Calculated properties

1. monoclinic Sc4In3YN8 [Pm, no. 6], ε_biax = +1.6% in the (001) plane, all other strains zero: hybrid DFT (HSE06) calculated smallest direct gap 2.151 eV